{"compound": "TiW7", "space_group": "#65", "system": "(0 1 0) slab, 4.5 Å film", "method": "DFT (r2SCAN)", "remark": "doubtful", "mean density of states in a window of roughly ±0.2 eV centred on E_F [states/eV per atom]": 1.236}
{"compound": "Hf2Al3", "space_group": "#43", "system": "(1 0 0) slab, 9.5 Å film", "method": "DFT (r2SCAN)", "mean density of states in a window of roughly ±0.2 eV centred on E_F [states/eV per atom]": 0.644}
{"compound": "TlGaSeTe", "space_group": "#160", "system": "two-dimensional (2D) nanosheet, 2 layers", "method": "PBE+D3(BJ)", "mean density of states in a window of roughly ±0.2 eV centred on E_F [states/eV per atom]": 0.090}
{"compound": "GeSi2C2Sn", "space_group": "#119", "system": "(1 0 0) slab, 5.2 Å film", "method": "DFT (r2SCAN)", "remark": "doubtful", "mean density of states in a window of roughly ±0.2 eV centred on E_F [states/eV per atom]": 0.389}
{"compound": "Li2Mg", "space_group": "#63", "system": "(1 0 0) slab, 12.2 Å film", "method": "r²SCAN+D3(BJ)", "mean density of states in a window of roughly ±0.2 eV centred on E_F [states/eV per atom]": 0.585}
{"compound": "bct Sn", "space_group": "#139", "method": "AM05", "mean density of states in a window of roughly ±0.2 eV centred on E_F [states/eV per atom]": 0.535, "mean carrier speed at the Fermi energy [10⁵ m/s]": 15.03}
{"compound": "SiTe2", "space_group": "#164", "system": "two-dimensional (2D) nanosheet, 2 layers", "method": "DFT-LDA", "mean density of states in a window of roughly ±0.2 eV centred on E_F [states/eV per atom]": 0.483}
{"compound": "NiAl", "space_group": "#166", "system": "(10-10) slab, 8.7 Å film", "method": "DFT (PBE)", "mean density of states in a window of roughly ±0.2 eV centred on E_F [states/eV per atom]": 0.590}
{"compound": "Pb3GeSn2", "space_group": "#44", "system": "(0 1 0) slab, 7.0 Å film", "method": "PBEsol+D3(BJ)", "mean density of states in a window of roughly ±0.2 eV centred on E_F [states/eV per atom]": 0.618}
{"compound": "TiRuAgAl", "space_group": "#216", "system": "(1 1 0) slab, 4.4 Å film", "method": "DFT (PBE)", "mean density of states in a window of roughly ±0.2 eV centred on E_F [states/eV per atom]": 0.888}
{"compound": "FeCoNi", "space_group": "#107", "system": "(1 1 0) slab, 3.5 Å film", "method": "DFT (PBEsol)", "mean density of states in a window of roughly ±0.2 eV centred on E_F [states/eV per atom]": 1.283, "spin polarization P close to the Fermi level [%]": -68.98, "maximum site-projected spin moment [μB]": 2.829}
{"compound": "W3Mo2", "space_group": "#12", "system": "(1 1 0) slab, 12.6 Å film", "method": "DFT (PBEsol)", "mean density of states in a window of roughly ±0.2 eV centred on E_F [states/eV per atom]": 0.736}